DFT results

Q: What does r2SCAN+rVV10 give for Ta2BaSe3S (Cmm2)?
A: The theoretical density is 7.59 g/cc, the ΔE vs. competing phases is 29 meV atom⁻¹ and the cohesive energy (E_coh) is 5.69 eV per atom.

Task: estimate the r²SCAN result for MgSrCs2H6 (Fm-3m).
Answer: theoretical density 3.49 g/cc, ΔE vs. competing phases 32 meV atom⁻¹ and cohesive energy (E_coh) 2.29 eV per atom

Task: estimate the r²SCAN result for VRbO2 (I-42d).
Answer: theoretical density 4.15 g/cc, ΔE vs. competing phases 109 meV atom⁻¹ and cohesive energy (E_coh) 4.99 eV per atom

Task: estimate the r²SCAN result for GaMo2V3C4 (P-6m2).
Answer: theoretical density 7.27 g/cc, ΔE vs. competing phases 72 meV atom⁻¹, cohesive energy (E_coh) 6.22 eV per atom and electronic density of states at the Fermi level N(E_F) 0.45 per eV per atom

Q: What does r2SCAN+D4 give for Sb2PoTe2 (R-3m)?
A: The theoretical density is 6.95 g/cc and the ΔE vs. competing phases is 19 meV atom⁻¹.

As measured, Lu2O2S (P-3m1) has a density of 8.9 g/cm³.
Task: estimate the r²SCAN result for Lu2O2S (P63/mmc).
Answer: theoretical density 8.93 g/cc, ΔE vs. competing phases -92 meV atom⁻¹ and cohesive energy (E_coh) 6.91 eV per atom

Q: What does r2SCAN+rVV10 give for NbAgSe2 (P-6m2)?
A: The theoretical density is 6.94 g/cc, the cohesive energy (E_coh) is 4.50 eV per atom and the electronic density of states at the Fermi level N(E_F) is 0.165 per eV per atom.

Q: What does r²SCAN give for MgCaSe2 (R-3m)?
A: The theoretical density is 3.98 g/cc, the ΔE vs. competing phases is 27 meV atom⁻¹ and the cohesive energy (E_coh) is 4.08 eV per atom.

Task: estimate the r2SCAN+U result for Fe3LiO6 (P-31m).
Answer: theoretical density 3.93 g/cc and ΔE vs. competing phases 169 meV atom⁻¹

Task: estimate the r2SCAN+U+rVV10 result for CoRbCl3 (P6_3/mmc).
Answer: theoretical density 3.36 g/cc and ΔE vs. competing phases -14 meV atom⁻¹

Q: What does r2SCAN+U give for Mn2F7 (P-1)?
A: The theoretical density is 3.50 g/cc and the ΔE vs. competing phases is 47 meV atom⁻¹.

Q: What does r²SCAN give for chalcopyrite BeCN2 (I-42d)?
A: The theoretical density is 3.34 g/cc and the cohesive energy (E_coh) is 5.71 eV per atom.

Task: estimate the GGA-PBE result for CuFe2S6 (Pmn21).
Answer: theoretical density 4.62 g/cc, ΔE vs. competing phases 49 meV atom⁻¹, cohesive energy (E_coh) 3.87 eV per atom and electronic density of states at the Fermi level N(E_F) 0.23 per eV per atom

Task: estimate the GGA-PBE result for Cr2F5 (Cmmm).
Answer: theoretical density 3.11 g/cc, ΔE vs. competing phases 65 meV atom⁻¹ and cohesive energy (E_coh) 4.46 eV per atom

Task: estimate the r2SCAN+U result for Ni9O10 (C2/m).
Answer: theoretical density 6.39 g/cc

Task: estimate the r2SCAN+rVV10 result for HfHg2F6 (C2/c).
Answer: theoretical density 8.22 g/cc, ΔE vs. competing phases 35 meV atom⁻¹ and cohesive energy (E_coh) 4.36 eV per atom